{"formula": "IrNiCu4", "sg": "P4/mmm", "xc": "DFT-LDA", "DOS near E_F (about ±0.2 eV) [states/eV per atom]": 0.788}
{"formula": "Sr2Ni3", "sg": "P-3m1", "case": "(10-10) surface, 7.0 Å film", "xc": "TM", "DOS near E_F (about ±0.2 eV) [states/eV per atom]": 1.029, "spin polarisation near the Fermi level [%]": -43.90, "largest local magnetic moment (spin contribution) [Bohr magnetons]": 0.528}
{"formula": "Ba2Pt6SiAs(11-20) slab", "sg": "R-3m", "case": "6.7 Å film", "xc": "DFT (PBEsol)", "DOS near E_F (about ±0.2 eV) [states/eV per atom]": 0.548}
{"formula": "InGa4Bi", "sg": "P6/mmm", "xc": "DFT (PBEsol)", "remark": "doubtful", "DOS near E_F (about ±0.2 eV) [states/eV per atom]": 0.343}
{"formula": "Ba3Pd2Cu2", "sg": "C2/m", "xc": "hybrid DFT (HSE06)", "DOS near E_F (about ±0.2 eV) [states/eV per atom]": 0.339}
{"formula": "Ti3VC2P2(11-20) slab", "sg": "P3m1", "case": "7.8 Å film", "xc": "DFT (r2SCAN)", "DOS near E_F (about ±0.2 eV) [states/eV per atom]": 0.422}
{"formula": "Sc4FeBi(001) slab", "sg": "C2/c", "case": "10.3 Å film", "xc": "mBEEF", "DOS near E_F (about ±0.2 eV) [states/eV per atom]": 0.921}
{"formula": "MgSc3In2", "case": "slab model of the (110) surface, about 8 Å thick", "xc": "DFT (PBEsol)", "DOS near E_F (about ±0.2 eV) [states/eV per atom]": 1.337}
{"formula": "IrCo2Pt", "sg": "P4/nmm", "case": "(100) surface, 5.6 Å film", "xc": "DFT (r2SCAN)", "DOS near E_F (about ±0.2 eV) [states/eV per atom]": 0.935, "spin polarisation near the Fermi level [%]": -27.31, "largest local magnetic moment (spin contribution) [Bohr magnetons]": 2.159}
{"formula": "Ta2Mo5", "sg": "R-3m", "xc": "v2-sregTM", "DOS near E_F (about ±0.2 eV) [states/eV per atom]": 0.449}
{"formula": "Ti5Rh4Pt", "sg": "P4/mmm", "xc": "HISS", "DOS near E_F (about ±0.2 eV) [states/eV per atom]": 0.633}
{"formula": "SrPdP(11-20) slab", "sg": "P6_3/mmc", "case": "6.1 Å film", "xc": "r²SCAN+SOC", "DOS near E_F (about ±0.2 eV) [states/eV per atom]": 0.863}